ZnSn(SO$_{4}$)$_{3}$ [R3c] by r2SCAN shifted to the HSE06 gap → photon energy at which the direct absorption coefficient reaches 1 μm⁻¹ 5.00 eV, calculated absorption onset relative to the band gap 0.42 eV, photon energy at which the direct absorption coefficient reaches 10 μm⁻¹ 7.27 eV, direct-transition absorption coefficient α(589 nm) 0.00 per μm, ideal solar conversion efficiency of a 0.5 micron thick PV cell without phonon-assisted absorption 0.0 %
Hf$_{3}$Co$_{2}$Zn [P4/mmm] by r2SCAN with spin–orbit coupling → m$_{orb}$(Co) for M ∥ c 0.071 μ_B, m$_{orb}$(Co) for M ∥ a 0.069 μ_B
Eu$_{2}$IrH$_{5}$ [I4mm] by r2SCAN shifted to the HSE06 gap → calculated absorption onset relative to the band gap 0.17 eV, photon energy at which the direct absorption coefficient reaches 10 μm⁻¹ 1.12 eV, direct-transition absorption coefficient α(589 nm) 30 per μm, ideal solar conversion efficiency of a 0.5 micron thick PV cell without phonon-assisted absorption 25.4 %
LaNiIr$_{2}$Al$_{4}$ [R-3m] by r2SCAN meta-GGA → stiffness coefficient c$_{11}$ 255 GPa, stiffness coefficient c$_{12}$ 97.0 GPa, stiffness coefficient c$_{13}$ 63.4 GPa, stiffness coefficient c$_{33}$ 161 GPa, stiffness coefficient c$_{44}$ 59.7 GPa, stiffness coefficient c$_{14}$ -26.4 GPa